Co2Ga2TiO8 [C2/m]
functional: r²SCAN+U
net magnetization: 0.00 μ_B/atom